Computed values

Compound, Space group, System, Method, Remark, Result
Mo, Im-3m, "ordered alloy formed by replacing 1 out of every 16 Mo atoms with Ga, Mo15Ga cell in Pm-3m, no net charge", PBEsol, -, average lattice parameter a referred to the host unit cell 3.126 Å
"amorphous mixed oxide of indium, gallium and zinc in the atomic proportions 4:1:1", -, "O atom (of a hydroxyl; neighbours In at 2.21 Å (which has 6 O), In at 2.25 Å (6 O), In at 2.30 Å (6 O); H at 1.018 Å; 1.02 Å from the defect) at interstitial H (charge +1; as a hydroxyl; nearest metals In at 2.5 Å, In at 2.6 Å, In at 2.6 Å, In at 2.7 Å and Ga at 2.8 Å)", HSE06 ΔSCF on r²SCAN geometries, "a learned potential made the glass; without the cell's charged background, about 0.2 eV higher per unit of positive charge", O 1s BE shift vs. mean O BE of the defect-free film 1.55 eV
near-interface H interstitial in the o-HfO2(100)/a-SiO2 stack, -, "depth of 6.4 Å in amorphous SiO2 from interface 1, 1 O neighbor(s) in charge state +1, 1 Si neighbor(s) in charge state -1", HSE06, "one site in one model; a metastable level; the H stays a proton, with its electrons on the stack's own atoms; its depth differs with its charge; this method missed its lab check; includes rebonding", vertical transition level εv(0 → -1) above the orthorhombic HfO2 valence band maximum 6.03 eV; lattice relaxation energy following the vertical 0 → -1 transition 2.30 eV; vertical transition level εv(-1 → 0) above the orthorhombic HfO2 valence band maximum 0.80 eV; lattice relaxation energy following the vertical -1 → 0 transition 2.93 eV; ΔQ = (Σ mi ΔR_i²)^½ between charge states 0 and -1 11.6 amu^½ Å
β-Ga2O3, -, "Gd_Ga, oct. Ga site, charge state 0", r2SCAN, -, gadolinium–oxygen distance for the 3 closest oxygen neighbors 2.17 Å; Gd–O bond-stretching force constant (3 nearest O neighbours) 9.3 eV/Å²; interatomic distance r(Gd–O) to the 4th closest O atom 2.29 Å; k_stretch(Gd–O) for the 4th nearest O 4.8 eV/Å²; gadolinium–oxygen separation for the 5th to 6th closest neighbouring oxygen atoms 2.34 Å; Gd–O stretching force constant for the 5th to 6th nearest O atoms 3.4 eV/Å²